Simulation summary

AbbA BccB-stacked GaSe-type In₂SSe bilayer, upper layer Se-In-In-S and lower layer S-In-In-Se from the bottom, bottom-up stacking notation, uppercase anions by HSE06 on r²SCAN+rVV10 geometries (remark: not checked against measurements) → mean on-site electrostatic potential of the top layer with respect to that of the bottom layer -5.2 mV